Simulation summary

Formula & Space group & Case & Method & Remark & Result \\
\hline
amorphous indium gallium zinc oxide with an atomic ratio of In:Ga:Zn = 5:1:6 & - & In atom (neighbours O at 2.06, 2.06, 2.14, 2.15 and 2.18 Å; nearest metal Zn at 3.18 Å; 2.43 Å from the defect) at interstitial H (charge +1; as a hydroxyl; nearest metals Zn at 2.3 Å, In at 2.4 Å, In at 2.5 Å, Zn at 2.6 Å and In at 3.0 Å) & r2SCAN ΔSCF & not checked against measurements; a learned potential made the glass; without the cell's charged background, about 0.2 eV higher per unit of positive charge & core-level In 3d binding-energy shift (relative to its element's mean in the defect-free film) 0.12 eV \\
reaction Ti(N(CH3)2)3(Cp)* → Ti(cyclo[CCHCHCHCH])(N(CH3)2)3* + H* on Si-terminated C54-TiSi2(111) & - & - & optB88-vdW//rev-vdW-DF2 & the same calculation in rev-vdW-DF2 missed its lab check; the surface itself rearranges; no saddle, as the path falls straight to the products & energy of the proposed path's top above the adsorbed reactant 1.14 eV; energy of the proposed path's top relative to the gas-phase reactant -0.24 eV \\
Ir(111)-(2×2)-O (θ = 1/4, fcc sites) & - & F atom (bonded to C; one of 5 alike) of intact adsorbed hexafluorobutadiene, coverage 0.98 per nm² & r2SCAN ΔSCF on r2SCAN+rVV10 geometries & its lab check passed, but had no case like this; at best metastable, as a reacted form is lower; a bond of the surface opens & core-level F 1s binding energy (from the Fermi level, calibrated to one measured line) 685.98 eV \\
the gas-phase reaction Ru(EtCp)(dmpd) + Si(OH)4 → Ru(OSi(OH)3)(dmpd) + EtCpH & - & second reactant: a molecular model of a silanol, in a model with no Si-H; surface modeled: silica; EtCpH: 1-ethylcyclopentadiene, dmpd: 2,4-dimethylpentadienyl & r2SCAN-D4//ωB97X-D3(BJ) & not checked against measurements; the saddle lies below the separated products; part of the path wasn't followed, so the barrier may be higher & activation enthalpy at 298 K (from separated reactants, singlet path) 113.5 kJ/mol \\
NiCl2(10-14) facet & - & reaction Ni* + 2 Cl* + C2H6(g) → Ni vacancy + NiCl(C2H5)(g) + HCl(g) at a top Ni atom (originally bonded to 5 Cl), 1.44 nm² cell & r2SCAN+rVV10 & this method missed its lab check on which materials etch; another spin state is close in energy & overall reaction energy per atom removed 5.04 eV \\
fifth transition state in the aqueous cleavage of the Si-O bond of SiF3-OSi(OH)3 (a cluster model of SiO2) by H3PO4 & - & 3 further explicit waters, etchant at 1 mol/L, associative path; at this point: Si-O breaks & ωB97M-V/SMD//B3LYP-D4 & - & Si-O Wiberg bond order (bond to the leaving group) 0.09; intrinsic atomic orbital charge on the central Si 1.99 e; intrinsic atomic orbital charge on the leaving O -0.88 e \\
pristine W(110) & - & reaction MoCp2H2 → MoH(C5H5)2* + H* (MoCp2H2 = bis(cyclopentadienyl)dihydridomolybdenum) at a full inhibitor layer of bis(dimethylamino)dimethylsilane (bound by SiMe2(NMe2)2 → SiC4H12N* + C2H6N*; 1.3 per nm²), less one molecule per cell,, 1.48 nm² cell & optB88-vdW//r2SCAN+rVV10 & not checked against measurements & transition-state energy (relative to the separated reactants) -3.46 eV; activation barrier (from the adsorbed state) 0.41 eV; shift of the transition-state energy by the inhibitor (inhibited less uninhibited surface, each at its best site) 0.81 eV; reaction energy (from the separated reactants to the adsorbed products) -3.77 eV \\
Si absorbed interstitially just under the (111) surface of Mo & - & 1.9 Si atoms/nm², most stable site 2.15 to 4.3 Å deep & rev-vdW-DF2 & - & height of Si above the clean surface's top atoms -4.21 Å; distance from Si to the nearest Mo 2.20 Å; Bader charge of Si -0.09 e \\
m-zirconia & - & Mo at the Zr position, net spin 2 μB at charge 0 and 3 μB at charge -1 & DFT-HSE06 & - & transition level above valence band (0/-1) 3.90 eV; transition level below conduction band (0/-1) 1.39 eV \\
HBr on clean GaAs(110) & - & coverage 0.74 per nm², intact & r2SCAN+rVV10 & at best metastable, as a reacted form is lower in r2SCAN+rVV10 & shortest bond from adsorbate Br to surface Ga 2.93 Å; largest change in Br-H bond length on adsorption 0.011 Å \\
bare Cu(100) & - & ordered monolayer of the thiol C11H24OS (R-SH → RS* + ½ H2, R = 11-hydroxyundecyl) & BEEF-vdW on rev-vdW-DF2 geometries & this kind of calculation missed its lab check; without the metal adatoms that real thiolates bind & packing density with the lowest energy per molecule (out of 3.94, 4.51 and 5.26) 4.51 molecules/nm² \\
the reaction Ti(C6H6)2* → Ti(cyclo[CCHCHCHCHCH])(C6H6)* + H* on Al-terminated Al3Ti(110) & - & - & rev-vdW-DF2 & this method puts whole depositions too far uphill & reaction energy (each species adsorbed separately) -0.37 eV \\
CF2CO + F⁺ + 2e⁻ channel in the electron ionization of gas-phase CF3CO & - & parent molecule: trifluoroacetyl radical & ωB97M-V//ωB97X-D3(BJ) & not checked against measurements & thermochemical threshold energy at 0 K 21.26 eV \\
the gas-phase ion-pair formation e⁻ + MeOCH2CH2OMe → CH3OCHCH2OCH3⁺ + H⁻ + e⁻ & - & parent molecule: 1,2-dimethoxyethane & B2GP-PLYP-D3(BJ)//ωB97X-D3(BJ) & not checked against measurements & thermochemical threshold energy at 0 K 9.73 eV \\
orthorhombic Pca2_1 ZrO2 doped with Ge on 3.12% of the cation sites, with uncompensated vacancies on 3.12% of the O sites & - & stress-free, one quasi-random Zr31GeO62 cell & DFT-PBEsol & not checked against measurements & Hill bulk modulus 189 GPa; Hill shear modulus 94 GPa \\
the aqueous cleavage of the Si-Si bond of Si(OH)F-Si on an edge of a ten-atom cage cut from silicon and capped with H, as on a (100) face (a cluster model of silicon) by HF & - & 3 further explicit waters, etchant at 1 mol/L, associative path & ωB97M-V/C-PCM//B3LYP-D4 & this method missed its lab check & Gibbs energy barrier at 25 °C (largest rise from the reactants or any minimum reached first) 66.1 kJ/mol; log10 of the Eyring rate per bond in s⁻¹ (25 °C, 1 mol/L of etchant) 1.2 \\
reaction Ti(NH3)Cp2* → Ti(NH3)(Cp)* + (Cp)* on N/Ti-terminated TiN(100) & - & - & RPBE//rev-vdW-DF2 & this method puts whole depositions too far uphill & reaction energy (each species adsorbed separately) -0.12 eV \\
amorphous In-Zn oxide (In:Zn = 2:1) & - & In atom (bonded to 6 O at 2.11 to 2.31 Å), defect-free, quenched sample 1 & DFT-r2SCAN & such values missed their lab check, which had only other elements; a learned potential made the glass & quadrupole coupling C_Q of ¹¹⁵In 234 MHz; field-gradient asymmetry η 0.61 \\
decomposition of chemisorbed or physisorbed Hf(NH2)Br to surface-bound Hf(NH)Br and H on Hf/N-terminated HfN(100) & - & - & rev-vdW-DF2 & this method missed its lab check; the program warned about an electronic state; the barrier may be too low, as DFT didn't follow the whole path & activation barrier from the adsorbed reactant 0.79 eV \\
insertion channel of the gas-phase SiCl2 + RhCl3 reaction leading to Rh(SiCl3)Cl2 & - & - & r2SCAN-D4//ωB97X-D3(BJ) & the same calculation in ωB97M-V missed its lab check on transition metals' reaction enthalpies; a ground state's spin is unsure & reaction enthalpy at 298 K -322.0 kJ/mol \\
SrTiO3 & Pm-3m & cubic perovskite structure, in shear on (001) along [100], other stresses relaxed & DFT-r2SCAN & not checked against measurements; in r2SCAN the structure is unstable, or nearly so, even before it's strained; earlier instabilities weren't tested & engineering shear strain at the peak stress 31.5 % \\
bare NiAl(110) & - & surface Al atom (bonded to 6 Ni and 4 Al, and to As of the adsorbate; level with the adsorbate-free surface's top heavy atom; one of 2 alike) beside reacted AsH3 (split into AsH (on Al and Ni) and 2 × H (on Ni)), coverage 1.08 per nm² & RPBE ΔSCF on r2SCAN+rVV10 geometries & its lab check passed, but had no case like this; other products may be lower & core-level Al 2p3/2 binding-energy shift (relative to the substrate's own line) 0.25 eV \\
alpha-GeSe & Pnma & Sn on Se's site & DFT-HSE06 & a charge may not be stable & zero phonon line (hole capture at charge -1) 0.81 eV; relaxation energy (hole capture at charge -1) 0.19 eV; mean phonon energy (hole capture at charge -1) 16 meV; lower bound on the Huang Rhys factor (hole capture at charge -1) 11.8; classical barrier to nonradiative capture (hole capture at charge -1) 0.52 eV; emission peak if radiative (hole capture at charge -1) 0.62 eV \\
gas-phase dissociative ionization e⁻ + WO2(OH)(OtBu) → WO(OH)(OtBu) + O⁺ + 2 e⁻ & - & - & PBE0-D3(BJ)//ωB97X-D3(BJ) & not checked against measurements & thermochemical threshold energy at 0 K 20.80 eV \\